Task: estimate the PBE0-D3(BJ)/SMD//B3LYP-D4 with no outer waters result for the binding of the C₅H₇O₂⁻ anion to [Sr(H₂O)₉]²⁺ yielding [Sr(C₅H₇O₂)(H₂O)₆]⁺ + 3 H₂O in water (ligand, in any protonation state: acetylacetonate) (remark: the same calculation in ωB97M-V/SMD missed its lab check; the method's mean absolute error on like measurements is 8.8 log units).
Answer: log10 of the binding constant at 25 °C 8.4

Task: estimate the PBE0-D3(BJ)/SMD//B3LYP-D4 with 12 explicit outer waters result for [In(H₂O)₆]³⁺ + C₇H₆N₂ ⇌ [In(C₇H₆N₂)(H₂O)₅]³⁺ + H₂O in water (ligand, in any protonation state: benzimidazole) (remark: the same calculation in ωB97M-V/SMD missed its lab check; the method's mean absolute error on like measurements is 2.2 log units).
Answer: log10 of the binding constant at 25 °C 3.5

Q: What does r²SCAN-D4/SMD//B3LYP-D4 with 12 explicit outer waters give for the aqueous binding of C₄H₄O₆²⁻ to [Cu(H₂O)₆]²⁺ yielding [Cu(C₄H₄O₆)(H₂O)₃] + 3 H₂O (ligand, in any protonation state: L-tartrate) (remark: the same calculation in ωB97M-V/SMD missed its lab check; the method's mean absolute error on like measurements is 1.9 log units)?
A: The log10 of the binding constant at 25 °C is 11.5.

Task: estimate the ωB97M-V/SMD//B3LYP-D4 with 12 explicit outer waters plus a DLPNO-CCSD(T) correction found without them result for Cl⁻ binding to [Au(H₂O)₂]⁺ in water (giving [AuCl(H₂O)] + H₂O) (remark: the same calculation in ωB97M-V/SMD missed its lab check; the method's mean absolute error on like measurements is 2.3 log units).
Answer: log10 of the binding constant at 25 °C 10.0

Task: estimate the PBE0-D3(BJ)/SMD//B3LYP-D4 with 12 explicit outer waters result for [Zn(H₂O)₆]²⁺(aq) + CH₄N₂S(aq) ⇌ [Zn(CH₄N₂S)(H₂O)₅]²⁺(aq) + H₂O (ligand, in any protonation state: thiourea) (remark: the same calculation in ωB97M-V/SMD missed its lab check; the method's mean absolute error on like measurements is 2.2 log units; a structure keeps a stray imaginary mode).
Answer: log10 of the binding constant at 25 °C 0.0

Q: What does PBE0-D3(BJ)/SMD//B3LYP-D4 with 12 explicit outer waters give for the complex formation step [CoF₅(H₂O)]²⁻ + F⁻ ⇄ [CoF₆]³⁻ + H₂O in aqueous medium (remark: the same calculation in ωB97M-V/SMD missed its lab check; the method's mean absolute error on like measurements is 2.2 log units; a species may have a lower form)?
A: The log10 of the binding constant at 25 °C is -4.6.

Task: estimate the r²SCAN-D4/SMD//B3LYP-D4 with 12 explicit outer waters result for the aqueous equilibrium [Sn(H2O)5]²⁺ + C2O4²⁻ ⇌ [Sn(C2O4)(H2O)2] + 3 H2O (ligand, in any protonation state: oxalate) (remark: the same calculation in ωB97M-V/SMD missed its lab check; the method's mean absolute error on like measurements is 1.9 log units).
Answer: log10 of the binding constant at 25 °C 5.5

Task: estimate the r²SCAN-D4/SMD//B3LYP-D4 with no outer waters result for the formation of [Fe(C₆H₄O₂)(H₂O)₄]⁺ from [Fe(H₂O)₆]³⁺ and C₆H₄O₂²⁻ in aqueous solution with release of 2 H₂O (ligand, in any protonation state: catecholate) (remark: the same calculation in ωB97M-V/SMD missed its lab check; the method's mean absolute error on like measurements is 8.8 log units; a ligand is largely a radical, so the oxidation state is only formal).
Answer: log10 of the binding constant at 25 °C 51.8

Q: What does r²SCAN-D4/SMD//B3LYP-D4 with 12 explicit outer waters give for the aqueous equilibrium [Ni(H2O)6]²⁺ + C7H5N2⁻ ⇌ [Ni(C7H5N2)(H2O)5]⁺ + H2O (ligand, in any protonation state: benzimidazole) (remark: the same calculation in ωB97M-V/SMD missed its lab check; the method's mean absolute error on like measurements is 1.9 log units)?
A: The log10 of the binding constant at 25 °C is 9.1.

Q: What does ωB97M-V/SMD//B3LYP-D4 with 12 explicit outer waters plus a DLPNO-CCSD(T) correction found without them give for [Bi(H₂O)₈]³⁺ + NH₃ ⇌ [Bi(NH₃)(H₂O)₇]³⁺ + H₂O in water (remark: the same calculation in ωB97M-V/SMD missed its lab check; the method's mean absolute error on like measurements is 2.3 log units)?
A: The log10 of the binding constant at 25 °C is 6.4.

Q: What does ωB97M-V/SMD//B3LYP-D4 with 12 explicit outer waters give for the binding of the CH₃S⁻ anion to [Cu(H₂O)₆]²⁺ yielding [Cu(CH₃S)(H₂O)₄]⁺ + 2 H₂O in water (ligand, in any protonation state: methanethiolate) (remark: this method missed its lab check; the method's mean absolute error on like measurements is 1.8 log units; a structure keeps a stray imaginary mode)?
A: The log10 of the binding constant at 25 °C is 10.1 and the standard Gibbs energy of reaction at 25 °C is -57.5 kJ/mol.

Task: estimate the ωB97M-V/C-PCM//B3LYP-D4 with no outer waters result for [Ni(H₂O)₆]²⁺ + CH₃S⁻ = [Ni(CH₃S)(H₂O)₅]⁺ + H₂O (aqueous) (ligand, in any protonation state: methanethiolate) (remark: the same calculation in ωB97M-V/SMD missed its lab check).
Answer: log10 of the binding constant at 25 °C 12.4

Q: What does ωB97M-V/SMD//B3LYP-D4 with 12 explicit outer waters give for aqueous F⁻ association ([VOF₂(H₂O)₃] + F⁻ = [VOF₃(H₂O)]⁻ + 2 H₂O) (remark: this method missed its lab check; the method's mean absolute error on like measurements is 1.8 log units)?
A: The log10 of the binding constant at 25 °C is 1.1 and the standard Gibbs energy of reaction at 25 °C is -6.3 kJ/mol.

Q: What does ωB97M-V/SMD//B3LYP-D4 with no outer waters give for the formation of [Au(CH₄N₂S)(H₂O)]⁺ from [Au(H₂O)₂]⁺ and CH₄N₂S in aqueous solution with release of H₂O (ligand, in any protonation state: thiourea) (remark: this method missed its lab check; the method's mean absolute error on like measurements is 8.1 log units)?
A: The log10 of the binding constant at 25 °C is 17.8 and the standard Gibbs energy of reaction at 25 °C is -101.5 kJ/mol.

Task: estimate the ωB97M-V/C-PCM//B3LYP-D4 with no outer waters result for [Ni(H₂O)₆]²⁺ + HS⁻ = [Ni(HS)(H₂O)₅]⁺ + H₂O (aqueous) (ligand, in any protonation state: sulfide) (remark: the same calculation in ωB97M-V/SMD missed its lab check).
Answer: log10 of the binding constant at 25 °C 10.6

Task: estimate the r²SCAN-D4/SMD//B3LYP-D4 with no outer waters result for the aqueous equilibrium [Zn(H2O)6]²⁺ + C7H5O2⁻ ⇌ [Zn(C7H5O2)(H2O)5]⁺ + H2O (ligand, in any protonation state: benzoate) (remark: the same calculation in ωB97M-V/SMD missed its lab check; the method's mean absolute error on like measurements is 8.8 log units).
Answer: log10 of the binding constant at 25 °C 7.0